## Pb2Zn3S3Te2 [R3m]
PET-MAD-S 1.6 (machine-learned potential) results
remark: without LO-TO splitting
ω_max(Γ): 297 cm⁻¹

## Na6Ga2As3P [Cm]
PBEsol results
remark: without LO-TO splitting
ω_max(Γ): 288 cm⁻¹

## Li3TaSe2Te2 [Cmm2]
r²SCAN results
remark: without LO-TO splitting
ω_max(Γ): 381 cm⁻¹

## Ni2CuSn [I4/mmm], -1% biaxial strain in the (001) plane
PET-MAD-S 1.6 (machine-learned potential) results
remark: without LO-TO splitting
ω_max(Γ): 243 cm⁻¹

## Cd4Hg2Se2TeS3 [C2]
Stillinger-Weber (force field) results
remark: without LO-TO splitting
ω_max(Γ): 356 cm⁻¹

## YGaSe3 [R3m]
MACE-MPA-0+D3(BJ) (machine-learned potential) results
remark: without LO-TO splitting
ω_max(Γ): 285 cm⁻¹

## B4PNSb2 [R3m]
PET-OMAD-S (machine-learned potential) results
remark: without LO-TO splitting
ω_max(Γ): 963 cm⁻¹

## MgZn3Se2Te2 [P3m1]
PET-OMat-S+D3(BJ) (machine-learned potential) results
remark: without LO-TO splitting
ω_max(Γ): 317 cm⁻¹

## NdNi4Ag [F-43m]
PET-OMat-S (machine-learned potential) results
remark: without LO-TO splitting
ω_max(Γ): 274 cm⁻¹

## Ca2AgCd [Fm-3m]
HSE12s results
remark: without LO-TO splitting
ω_max(Γ): 181 cm⁻¹

## Be4Se3S [Amm2]
PBEsol results
remark: without LO-TO splitting
ω_max(Γ): 580 cm⁻¹

## vanadium diselenide (VSe2) [P63mc], on the lattice of VS2
rVV10 results
remark: without LO-TO splitting
ω_max(Γ): 370 cm⁻¹

## Zr3RhPd2Al3 [P-62m]
SevenNet-0 (machine-learned potential) results
remark: doubtful: it relaxed to a cell whose proportions differ from the given one's by over 8%; without LO-TO splitting
ω_max(Γ): 287 cm⁻¹

## CaSe2 [I4/mcm]
PBEsol results
remark: without LO-TO splitting
ω_max(Γ): 261 cm⁻¹

## Pb5Te3SSe [Cm]
r²SCAN results
remark: without LO-TO splitting
ω_max(Γ): 169 cm⁻¹

## Ba4Ge3O10 [I4/mmm], -1.5% uniaxial strain along [110]
rigid-ion Morse (force field) results
remark: without LO-TO splitting
ω_max(Γ): 723 cm⁻¹